At the r2SCAN+rVV10//rev-vdW-DF2 level, cyclo-CH(CH2CH3)CH2CH2CH2CH2CH2 adsorbed on Mo(110) (remark: the same calculation in rev-vdW-DF2 missed its lab check) shows an adsorption energy ΔE_ads (exothermic negative) of -0.96 eV and a ΔE_form (ref. CH4(g) and H2(g)) of 4.74 eV.